Computed values

We ran r²SCAN+rVV10 on ordered InAs$_{0.25}$P$_{0.75}$ (P$\bar{4}$3m) and found that its heat of formation is -0.35 eV atom⁻¹.